formula, case, theory, remark, closest nonbonded contact between adsorbate Cl and surface Si [angstrom], largest change in silicon-chlorine bond length on adsorption [angstrom], largest change in silicon-hydrogen bond length on adsorption [angstrom]
clean p(2×2) Si(100) with tilted (buckled) surface dimers and adsorbed SiHCl3, 0.85 intact molecules per nm², r²SCAN+rVV10, "at best metastable, as a reacted form is lower in r2SCAN+rVV10", 3.01, 0.027, -0.002
SiHCl3 on bare CoSi2(111) terminated by a Si-Co-Si trilayer, 0.91 intact molecules per nm², r²SCAN+rVV10, "at best metastable, as a reacted form is lower in r2SCAN+rVV10", 3.86, 0.002, 0.000